DFT results

Formula; Symmetry; Case; Functional; Remark; Result; measured
NiPtS₂; #47; -; PBEsol+SOC; doubtful; average v_F 2.543 10⁵ m/s; -
AlMo; #65; +4.5% uniaxial strain parallel to [100]; r2SCAN; doubtful; "average v_F 6.304 10⁵ m/s; elastic strain energy 16.23 meV atom⁻¹"; -
Au₂BiSn; #187; -; PBEsol; doubtful; average v_F 8.239 10⁵ m/s; -
CuPt; #187; -; PW91; -; "average v_F 7.469 10⁵ m/s; ΔE relative to Cmmm -39.21 meV atom⁻¹"; -
L12 NiPt₃; #221; -; PBE; doubtful; average v_F 2.856 10⁵ m/s; -
IrNiSi; F-43m; -; LDA; -; average v_F 3.819 10⁵ m/s; -
rock-salt SnAs; Fm-3m; -; PBEsol; -; average v_F 14.53 10⁵ m/s; -
InLiO; P4/mmm; -; WC; -; average v_F 7.168 10⁵ m/s; -
strontium disilicide; #191; -; r2SCAN; -; average v_F 6.585 10⁵ m/s; -
BiSbTl₂; #123; -; r²SCAN+D3(BJ); doubtful; average v_F 7.384 10⁵ m/s; -
CdHgSeTe; #123; -; r2SCAN; doubtful; average v_F 6.981 10⁵ m/s; -
γ-TiH; P42/mmc; -2.4% biaxial strain in the (001) plane; r2SCAN; -; "average v_F 2.801 10⁵ m/s; direction-averaged in-plane stress σ_ip (positive for tension) -5.299 GPa"; -
ordered Zr₀.₅Ti₀.₅N; #187; P6̄m2 symmetry prior to optimization; r2SCAN; doubtful; average v_F 4.174 10⁵ m/s; -
ordered Cd₀.₅Hg₀.₅Te; #187; P = 1 GPa; LDA; -; average v_F 4.215 10⁵ m/s; -
CdCuEuPd; #216; -; PBE; -; "average v_F 6.707 10⁵ m/s; largest atomic spin magnetic moment 6.947 Bohr magnetons"; -
CsCl-type AgLi; #221; -; PBE; doubtful; average v_F 9.947 10⁵ m/s; -
CoMnNi; P3m1; on the lattice of CoPtNi; PBEsol; -; "average v_F 1.810 10⁵ m/s; direction-averaged Drude plasma frequency 4.588 eV; in-plane Drude plasma frequency 4.733 eV; unscreened plasma frequency along c 4.284 eV; orientation-averaged ρλ product 8.484 10⁻¹⁶ Ω m²; ρλ perpendicular to the c-axis 7.482 10⁻¹⁶ Ω m²"; -
L12 Ag₃Au; -; -; PBE; doubtful; average v_F 10.48 10⁵ m/s; -
CsCl-type ruthenium monoaluminide; -; -; revTPSS; doubtful; average v_F 5.623 10⁵ m/s; -
CeSb; Fm-3m; +1% biaxial strain in the (001) plane; PBEsol; -; "average v_F 0.673 10⁵ m/s; largest atomic spin magnetic moment 0.721 Bohr magnetons; elastic strain energy 2.970 meV atom⁻¹; direction-averaged in-plane stress σ_ip (positive for tension) 1.586 GPa"; unstrained CeSb (NaCl structure, Fm-3m): ordered moment 2.06 μB (for Ce)
AgInOS; P3m1; -; LDA; doubtful; average v_F 2.911 10⁵ m/s; -
ordered Zr₀.₅Ti₀.₅Si; #25; P = 10 GPa; LDA; doubtful; average v_F 5.200 10⁵ m/s; -
ordered Hf₀.₅Ti₀.₅N; #187; +1.5% [112̄0]/[11̄00] shear strain; r2SCAN; doubtful; average v_F 4.203 10⁵ m/s; -
CsCl-type CaPd; Pm-3m; -; PBE; doubtful; average v_F 6.521 10⁵ m/s; -
IrTe2; P-3m1; -; WC; doubtful; average v_F 5.798 10⁵ m/s; -
niobium-three-tin; #221; (111) in-plane biaxial strain of -0.5%; PBE; doubtful; average v_F 2.993 10⁵ m/s; -
L12 PtNi3; Pm-3m; at 8 GPa; PBE; doubtful; average v_F 2.317 10⁵ m/s; -
AlCoMo₂; #216; -; PW91; -; average v_F 2.049 10⁵ m/s; -
ordered W₀.₂₅Mo₀.₇₅; #123; -; LAK; doubtful; average v_F 6.253 10⁵ m/s; -
WC-type vanadium(III) nitride; -; -; optB88-vdW; -; average v_F 2.470 10⁵ m/s; -
CdHgSTe; #123; -; PBEsol; doubtful; average v_F 7.121 10⁵ m/s; -
InSn; #12; lattice fixed to that of AgIn; PBEsol; doubtful; average v_F 14.65 10⁵ m/s; -